DFT results

| Crystal | Symmetry | Method | Result |
|---|---|---|---|
| SnZn₃Ti₄ | Pmma | r²SCAN | field gradient Vzz (Sn) -13.4 ×10²¹ V/m²; field gradient's asymmetry (Sn) 0.43 |
| V₄MgO₈ | C2 | r2SCAN+U | field gradient Vzz (Mg) 0.61 ×10²¹ V/m²; field gradient's asymmetry (Mg) 0.29; quadrupole coupling size (Mg) 2.95 MHz; highest NQR line (Mg) 0.872 MHz |
| ZnHf₃N | Cmcm | r²SCAN | field gradient Vzz (Zn) 6.46 ×10²¹ V/m²; field gradient's asymmetry (Zn) 0.62; quadrupole coupling size (Zn) 19.1 MHz; highest NQR line (Zn) 5.37 MHz; field gradient Vzz (N) 0.43 ×10²¹ V/m²; field gradient's asymmetry (N) 0.69 |
| RbH₃As₄O₁₂ | P1 | r²SCAN | field gradient Vzz (Rb) -2.08 ×10²¹ V/m²; field gradient's asymmetry (Rb) 0.76; quadrupole coupling size (Rb) 6.70 MHz; highest NQR line (Rb) 3.66 MHz |
| C₇H₁₄AgF₃O₃S₄Si | P2₁ | r2SCAN+rVV10 | field gradient Vzz (Ag) -12.8 ×10²¹ V/m²; field gradient's asymmetry (Ag) 0.49; field gradient Vzz (Si) 3.72 ×10²¹ V/m²; field gradient's asymmetry (Si) 0.13 |
| LuFrF₄ | C2/c | r²SCAN | field gradient Vzz (Fr) -24.0 ×10²¹ V/m²; field gradient's asymmetry (Fr) 0.21; field gradient Vzz (Lu) 14.1 ×10²¹ V/m²; field gradient's asymmetry (Lu) 0.72; quadrupole coupling size (Lu) 1193 MHz; highest NQR line (Lu) 242 MHz |
| TiTl₃Sb₃S₈ | R3̄m | r2SCAN+rVV10 | field gradient Vzz (Tl) -11.0 ×10²¹ V/m²; field gradient's asymmetry (Tl) 0.38; field gradient Vzz (Ti) 0.74 ×10²¹ V/m²; field gradient's asymmetry (Ti) 0.00; quadrupole coupling size (Ti) 4.40 MHz; highest NQR line (Ti) 0.943 MHz |
| C13H15Cl4N3O2Sn | P-1 | r2SCAN+rVV10 | field gradient Vzz (Sn) 1.40 ×10²¹ V/m²; field gradient's asymmetry (Sn) 0.13 |
| CuLa₃O₂Se₃ | Pnma | r²SCAN | field gradient Vzz (Cu) -1.91 ×10²¹ V/m²; field gradient's asymmetry (Cu) 0.93; quadrupole coupling size (Cu) 10.2 MHz; highest NQR line (Cu) 5.76 MHz |
| RuSeS | P2₁3 | r²SCAN | field gradient Vzz (Ru) -4.98 ×10²¹ V/m²; field gradient's asymmetry (Ru) 0.00; quadrupole coupling size (Ru) 55.4 MHz; highest NQR line (Ru) 16.6 MHz; field gradient Vzz (Se) 33.8 ×10²¹ V/m²; field gradient's asymmetry (Se) 0.00 |
| CuHf₄Si₃ | Pmm2 | r²SCAN | field gradient Vzz (Cu) -2.61 ×10²¹ V/m²; field gradient's asymmetry (Cu) 0.33; quadrupole coupling size (Cu) 13.9 MHz; highest NQR line (Cu) 7.08 MHz |
| MoCeBO₆ | P2₁/c | r2SCAN+U | field gradient Vzz (Mo) 11.0 ×10²¹ V/m²; field gradient's asymmetry (Mo) 0.11; quadrupole coupling size (Mo) 5.86 MHz; highest NQR line (Mo) 1.75 MHz; field gradient Vzz (B) 2.73 ×10²¹ V/m²; field gradient's asymmetry (B) 0.47 |
| Y₂SiO₇C | P1̄ | r²SCAN | field gradient Vzz (Si) 1.91 ×10²¹ V/m²; field gradient's asymmetry (Si) 0.44; field gradient Vzz (C) 3.09 ×10²¹ V/m²; field gradient's asymmetry (C) 0.10 |
| GaAlCl4 | Pnna | r2SCAN+rVV10 | field gradient Vzz (Ga) 0.57 ×10²¹ V/m²; field gradient's asymmetry (Ga) 0.38; quadrupole coupling size (Ga) 2.37 MHz; highest NQR line (Ga) 1.21 MHz; field gradient Vzz (Al) -0.59 ×10²¹ V/m²; field gradient's asymmetry (Al) 0.35 |
| Ga₅In₂Ag₃ | C2/c | r²SCAN | field gradient Vzz (In) 5.99 ×10²¹ V/m²; field gradient's asymmetry (In) 0.59; quadrupole coupling size (In) 112 MHz; highest NQR line (In) 18.1 MHz |
| dysprosium formate | R3m | r²SCAN | field gradient Vzz (H) 2.38 ×10²¹ V/m²; field gradient's asymmetry (H) 0.06; quadrupole coupling size (H) 0.165 MHz; highest NQR line (H) 0.126 MHz; field gradient Vzz (C) 4.54 ×10²¹ V/m²; field gradient's asymmetry (C) 0.66 |
| BaLaAuSe3 | P21/m | r2SCAN+rVV10 | field gradient Vzz (Ba) 3.26 ×10²¹ V/m²; field gradient's asymmetry (Ba) 0.38; quadrupole coupling size (Ba) 18.6 MHz; highest NQR line (Ba) 9.51 MHz; field gradient Vzz (La) 2.77 ×10²¹ V/m²; field gradient's asymmetry (La) 0.89 |
| Ga₂ZnAuSc₄ | R3̄m | r²SCAN | field gradient Vzz (Zn) -0.43 ×10²¹ V/m²; field gradient's asymmetry (Zn) 0.00; quadrupole coupling size (Zn) 1.27 MHz; highest NQR line (Zn) 0.382 MHz; field gradient Vzz (Ga) -0.22 ×10²¹ V/m²; field gradient's asymmetry (Ga) 0.00 |
| AlAg₆Y₂ | P3̄m1 | r²SCAN | field gradient Vzz (Y) 0.71 ×10²¹ V/m²; field gradient's asymmetry (Y) 0.00; field gradient Vzz (Ag) 3.42 ×10²¹ V/m²; field gradient's asymmetry (Ag) 0.05; field gradient Vzz (Al) 0.12 ×10²¹ V/m²; field gradient's asymmetry (Al) 0.00 |
| HfCuNaTe₂S | Cmcm | r²SCAN | field gradient Vzz (Te) 9.43 ×10²¹ V/m²; field gradient's asymmetry (Te) 0.55; field gradient Vzz (S) -2.78 ×10²¹ V/m²; field gradient's asymmetry (S) 0.98; quadrupole coupling size (S) 4.67 MHz; highest NQR line (S) 2.68 MHz |
| Ca4GeBr4 | C2/m | r2SCAN+rVV10 | field gradient Vzz (Ge) 2.04 ×10²¹ V/m²; field gradient's asymmetry (Ge) 0.71; quadrupole coupling size (Ge) 9.66 MHz; highest NQR line (Ge) 1.54 MHz |
| TiRhCa₂O₆ | P2₁/c | r²SCAN | field gradient Vzz (Ti) -0.67 ×10²¹ V/m²; field gradient's asymmetry (Ti) 0.80; quadrupole coupling size (Ti) 3.99 MHz; highest NQR line (Ti) 0.796 MHz |
| NpYTl₂O₆ | Fm3̄m | r²SCAN | field gradient Vzz (Tl) 0.00 ×10²¹ V/m²; field gradient Vzz (Y) 0.00 ×10²¹ V/m²; field gradient Vzz (Np) 0.00 ×10²¹ V/m²; field gradient Vzz (O) 2.68 ×10²¹ V/m²; field gradient's asymmetry (O) 0.00; quadrupole coupling size (O) 1.66 MHz |
| Sn₂Al₄La₃ | C2/m | r²SCAN | field gradient Vzz (Sn) -6.43 ×10²¹ V/m²; field gradient's asymmetry (Sn) 0.04 |
| Cr₂AlKO₈ | P3̄m1 | r²SCAN | field gradient Vzz (K) -1.82 ×10²¹ V/m²; field gradient's asymmetry (K) 0.00; quadrupole coupling size (K) 2.65 MHz; highest NQR line (K) 1.32 MHz; field gradient Vzz (Al) -0.128 ×10²¹ V/m²; field gradient's asymmetry (Al) 0.00 |
| InMg₄Sc₃ | Immm | r²SCAN | field gradient Vzz (In) -11.8 ×10²¹ V/m²; field gradient's asymmetry (In) 0.25; quadrupole coupling size (In) 221 MHz; highest NQR line (In) 36.7 MHz |
| CuMn₂Sr₂As₂O₂ | I4̄m2 | r²SCAN | field gradient Vzz (Sr) -0.21 ×10²¹ V/m²; field gradient's asymmetry (Sr) 0.55; quadrupole coupling size (Sr) 1.58 MHz; highest NQR line (Sr) 0.256 MHz; field gradient Vzz (Cu) 1.04 ×10²¹ V/m²; field gradient's asymmetry (Cu) 0.00 |
| ZnY₄PSe₂ | P2/m | r²SCAN | field gradient Vzz (Zn) 4.17 ×10²¹ V/m²; field gradient's asymmetry (Zn) 0.65; quadrupole coupling size (Zn) 12.3 MHz; highest NQR line (Zn) 3.45 MHz; field gradient Vzz (P) -0.56 ×10²¹ V/m²; field gradient's asymmetry (P) 0.92 |
| HoB12 | Fm-3m | r²SCAN | field gradient Vzz (Ho) 0.00 ×10²¹ V/m²; field gradient Vzz (B) 1.14 ×10²¹ V/m²; field gradient's asymmetry (B) 0.91; quadrupole coupling size (B) 1.12 MHz; highest NQR line (B) 0.633 MHz |
| Y₄Sb₂TeSe | P2/m | r2SCAN+rVV10 | field gradient Vzz (Te) -3.84 ×10²¹ V/m²; field gradient's asymmetry (Te) 0.45; field gradient Vzz (Se) -2.00 ×10²¹ V/m²; field gradient's asymmetry (Se) 0.78 |
| HfZrZn2In | Amm2 | r²SCAN | field gradient Vzz (Hf) -20.4 ×10²¹ V/m²; field gradient's asymmetry (Hf) 0.35; quadrupole coupling size (Hf) 1665 MHz; highest NQR line (Hf) 352 MHz; field gradient Vzz (Zr) -7.83 ×10²¹ V/m²; field gradient's asymmetry (Zr) 0.39 |
| UInTlCl₆ | P3̄1c | r2SCAN+U | field gradient Vzz (Cl) -3.86 ×10²¹ V/m²; field gradient's asymmetry (Cl) 0.92; quadrupole coupling size (Cl) 7.62 MHz; highest NQR line (Cl) 4.31 MHz |